Compound & Space group & Case & Theory & Remark & Result \\
\hline
layered lithium cobalt oxide & - & Sn-on-Co substitution, +2% biaxial strain in the (0001) plane, 1/13 doping & GGA-PBE & - & total magnetization of the cell 0.982 Bohr magnetons; highest spin magnetic moment among all atomic sites 0.120 Bohr magnetons \\
hexagonal perovskite rubidium nickel chloride & - & neutral Ni self-interstitial, supercell of 30 atoms & GGA-PBE & - & total magnetization of the cell 12 Bohr magnetons; highest spin magnetic moment among all atomic sites 1.442 Bohr magnetons \\
LuH$_{3}$O$_{3}$ & P6$_{3}$ & Sr-on-Lu substitution, 1/4 substitution & GGA-PBEsol & doubtful: the moment doesn't fit the electron count, so bands are partly filled on this k-mesh & total magnetization of the cell 0.705 Bohr magnetons; highest spin magnetic moment among all atomic sites 0.059 Bohr magnetons \\
delafossite AgInO2 & R-3m & Mg substituting for In, 14.3% Mg & GGA-PBE & doubtful & total magnetization of the cell 0.000 Bohr magnetons; highest spin magnetic moment among all atomic sites 0.000 Bohr magnetons \\
AlGaB4N6 & Pm & Ge substituting for B (site 1 of 4), 1 in 8 & rSCAN & - & total magnetization of the cell 0.996 Bohr magnetons; highest spin magnetic moment among all atomic sites 0.058 Bohr magnetons \\
GeSi$_{2}$N$_{4}$ & Cc & Cr-on-Ge substitution, 1/4 substitution & GGA-PBEsol & - & total magnetization of the cell 1.999 Bohr magnetons; highest spin magnetic moment among all atomic sites 1.753 Bohr magnetons \\
spinel ZnGa2O4 & Fd-3m & Cu substituting for Zn, 1 in 4 & GGA-PBEsol & - & total magnetization of the cell 1 Bohr magnetons; highest spin magnetic moment among all atomic sites 0.592 Bohr magnetons \\
HZO (HfZrO$_{4}$) & P2$_{1}$/m & N-on-O substitution (site 4 of 4), 12.5% N-doped & GGA-PBEsol & - & total magnetization of the cell 1 Bohr magnetons; highest spin magnetic moment among all atomic sites 0.413 Bohr magnetons \\
alpha-Si3N4 & P31c & C substituting for N (site 4 of 4), 1 in 16 & LAK & - & total magnetization of the cell 1 Bohr magnetons; highest spin magnetic moment among all atomic sites 0.392 Bohr magnetons \\
MgZnCl$_{4}$ & C2/m & Bi-on-Mg substitution, biaxial ε$_{∥}$ = +1.6% in (100) (parent hex. {0001}), 1/6 substitution & vdW-DF-C09 & - & total magnetization of the cell 1 Bohr magnetons; highest spin magnetic moment among all atomic sites 0.643 Bohr magnetons \\
AlPS2Se2 & P-4 & neutral P vacancy, 24-atom cell & r2SCAN+rVV10 & doubtful & total magnetization of the cell 0.999 Bohr magnetons \\
BP & P-6m2 & neutral P vacancy (site 1 of 2), 36-atom cell & rev-vdW-DF2 & - & total magnetization of the cell 0.931 Bohr magnetons; highest spin magnetic moment among all atomic sites 0.119 Bohr magnetons \\
silica (SiO$_{2}$) & I4/mcm & B-on-Si substitution, 1/8 substitution & PBE+D3 & - & total magnetization of the cell 1 Bohr magnetons; highest spin magnetic moment among all atomic sites 0.228 Bohr magnetons \\
rhodium(III) sulfide (Rh$_{2}$S$_{3}$) & R$\bar{3}$c & Mn-on-Rh substitution, 1/12 substitution & GGA-PBE & - & total magnetization of the cell 2 Bohr magnetons; highest spin magnetic moment among all atomic sites 2.210 Bohr magnetons \\
InGaSSe & P$\bar{6}$m2 & Sb-on-Se substitution, 1/8 substitution & rVV10 & doubtful: the moment doesn't fit the electron count, so bands are partly filled on this k-mesh & total magnetization of the cell 0.555 Bohr magnetons; highest spin magnetic moment among all atomic sites 0.043 Bohr magnetons \\
NaGe2N3 & Cmc21 & Si substituting for N (4-fold site), 1 in 18 & GGA-PBE & - & total magnetization of the cell 1 Bohr magnetons; highest spin magnetic moment among all atomic sites 0.218 Bohr magnetons \\
Hf$_{2}$ZrTiO$_{8}$ & I$\bar{4}$ & neutral vacant Hf site (4-fold site), supercell of 24 atoms & GGA-PBE & doubtful & total magnetization of the cell 4 Bohr magnetons; highest spin magnetic moment among all atomic sites 0.449 Bohr magnetons \\
Hf3ZrO8 & Amm2 & Ta substituting for Hf (site 1 of 2), 1 in 6 & GGA-PBEsol & - & total magnetization of the cell 0.962 Bohr magnetons \\
Mn$_{2}$Co$_{21}$B$_{6}$ & Fm$\bar{3}$m & neutral Mn self-interstitial, supercell of 29 atoms & GGA-PBEsol & doubtful & total magnetization of the cell 29.36 Bohr magnetons \\
tetragonal zirconia & - & Y-on-Zr substitution, 1/8 substitution & WC & - & total magnetization of the cell 0.946 Bohr magnetons; highest spin magnetic moment among all atomic sites 0.070 Bohr magnetons \\
Ga$_{2}$AlP$_{2}$As & P3m1 & neutral vacant As site, supercell of 24 atoms & r²SCAN & - & total magnetization of the cell 0.999 Bohr magnetons; highest spin magnetic moment among all atomic sites 0.133 Bohr magnetons \\
NaFeO2 & P41212 & Mn substituting for Fe, 1 in 8 & r²SCAN & - & total magnetization of the cell 1 Bohr magnetons; highest spin magnetic moment among all atomic sites 3.818 Bohr magnetons \\
hexagonal sodium antimonide & P6$_{3}$/mmc & Pb-on-Na substitution (11-fold site), 1/18 substitution & LAK & - & total magnetization of the cell 1 Bohr magnetons; highest spin magnetic moment among all atomic sites 0.205 Bohr magnetons \\
barium iron tantalate (Ba$_{2}$FeTaO$_{6}$) & P4/mmm & N-on-O substitution (next to 1 Ta), 4.17% N-doped & GGA-PBE & - & total magnetization of the cell 16.65 Bohr magnetons; highest spin magnetic moment among all atomic sites 3.593 Bohr magnetons \\
ScCu$_{2}$GaO$_{4}$ & P$\bar{3}$m1 & Cd-on-Ga substitution, 1/4 substitution & RPBE & - & total magnetization of the cell 0.993 Bohr magnetons; highest spin magnetic moment among all atomic sites 0.095 Bohr magnetons \\
lead-tin yellow type I (Pb$_{2}$SnO$_{4}$) & P4$_{2}$/mbc & Bi-on-Sn substitution, 1/4 substitution & r²SCAN & doubtful & total magnetization of the cell 0.999 Bohr magnetons \\
GeSi$_{5}$N$_{8}$ & I$\bar{4}$ & Sb-on-Si substitution (site 2 of 2), 1/10 substitution & RPBE & - & total magnetization of the cell 0.920 Bohr magnetons; highest spin magnetic moment among all atomic sites 0.155 Bohr magnetons \\
In$_{2}$AlP$_{2}$Sb & P3m1 & neutral vacant In site (site 1 of 4), supercell of 36 atoms & PBE+D3(BJ) & doubtful & total magnetization of the cell 0.031 Bohr magnetons; highest spin magnetic moment among all atomic sites 0.007 Bohr magnetons \\
Mo$_{2}$S$_{2}$SeTe & P3m1 & neutral vacant S site (site 2 of 2), supercell of 24 atoms & DFT-LDA & - & total magnetization of the cell 0.002 Bohr magnetons; highest spin magnetic moment among all atomic sites 0.001 Bohr magnetons \\
RuSbAs & Pmn2$_{1}$ & Mn-on-Ru substitution, -1% biaxial strain in the (010) plane (indexed on the ordered cell), 25% Mn doping & PW91 & doubtful: the moment doesn't fit the electron count, so bands are partly filled on this k-mesh & total magnetization of the cell 1.551 Bohr magnetons; highest spin magnetic moment among all atomic sites 1.849 Bohr magnetons \\
ordered inverse spinel zinc orthotitanate & - & neutral vacant Ti site, supercell of 28 atoms & GGA-PBE & doubtful & total magnetization of the cell 3.998 Bohr magnetons \\
HgCdS$_{2}$ & Cm & neutral vacant Hg site (site 2 of 3), supercell of 36 atoms & GGA-PBEsol & doubtful & total magnetization of the cell 0.250 Bohr magnetons; highest spin magnetic moment among all atomic sites 0.082 Bohr magnetons \\